DFT results

* cubic MgTaRu2 (Fm-3m): r²SCAN formation energy -0.39 eV per atom
* tetragonal HfSb2 (I4/mcm): optPBE-vdW (remark: doubtful: it includes the strain energy of another functional's geometry) formation energy -0.37 eV per atom
* orthorhombic ScHfAg (Pnma): MACE-MPA-0 (machine-learned potential) formation energy -0.13 eV per atom
* tetragonal TiPtO4 (I4_1md): MACE-MPA-0+D3(BJ) (machine-learned potential) formation energy -1.91 eV per atom
* Hf3Ti2S4Se6 (Cm): vdW-DF (remark: doubtful: it includes the strain energy of another functional's geometry) formation energy -1.45 eV per atom
* monoclinic Hf2Zr2VN5 (C2/m): PBEsol formation energy -1.72 eV per atom
* tetragonal Rb3Mn2Br7 (I4/mmm): r2SCAN+rVV10 (remark: not the ground state) formation energy -1.81 eV per atom
* cubic La4Si3 (I-43d): PET-MAD-S 1.6 (machine-learned potential) formation energy -0.77 eV per atom